compound & space group & system & functional & result \\
\hline
IrWO5 & Amm2 & - & r2SCAN & maximum first-shell O–neighbour separation r$_{max}$ 2.089 Å \\
CaFeOS & No. 36 & -0.5% biaxial strain in the (001) plane & PBE & maximum first-shell O–neighbour separation r$_{max}$ 1.881 Å; strain perpendicular to the (001) plane 0.576 % \\
Li$_2$MnSiO$_4$ & No. 42 & -1% biaxial strain in the (100) plane & PBEsol & maximum first-shell O–neighbour separation r$_{max}$ 1.650 Å; strain perpendicular to the (100) plane 0.754 % \\
ordered Ge$_{0.5}$Si$_{0.5}$O$_2$ & No. 65 & - & PBEsol & maximum first-shell O–neighbour separation r$_{max}$ 1.926 Å \\
BaSrTiSnO$_6$ & No. 47 & at 5 GPa & PBE & maximum first-shell O–neighbour separation r$_{max}$ 2.062 Å; change in cell volume -3.029 % \\
FeNiO2 & C2/m & +1% uniaxial strain along [010] & PBEsol & maximum first-shell O–neighbour separation r$_{max}$ 2.117 Å; average transverse strain -0.331 % \\
Ta2O5 & Pmm2 & -1.2% uniaxial strain along [010] & PBEsol & maximum first-shell O–neighbour separation r$_{max}$ 2.133 Å; average transverse strain 0.254 % \\
ordered Ge$_{0.25}$Si$_{0.75}$O$_2$ & No. 12 & +0.5% biaxial strain in the (100) plane & PBE & maximum first-shell O–neighbour separation r$_{max}$ 1.927 Å; strain perpendicular to the (100) plane -0.461 % \\
HfZr2NbO8 & Pmm2 & +1.2% biaxial strain in the (001) plane & PBE & maximum first-shell O–neighbour separation r$_{max}$ 2.088 Å; strain perpendicular to the (001) plane -0.517 % \\
Na2Si2O5 & Ccc2 & -0.5% biaxial strain in the (001) plane & r2SCAN & maximum first-shell O–neighbour separation r$_{max}$ 1.647 Å; strain perpendicular to the (001) plane 0.332 % \\
CuCrO$_2$ & No. 12 & +1.6% uniaxial strain along [001] & PBEsol & maximum first-shell O–neighbour separation r$_{max}$ 1.975 Å; average transverse strain -0.710 % \\
ordered ScTa$_{0.5}$Nb$_{0.5}$O$_4$ & No. 3 & -0.75% uniaxial strain along [001] & r2SCAN & maximum first-shell O–neighbour separation r$_{max}$ 2.204 Å; average transverse strain 0.227 % \\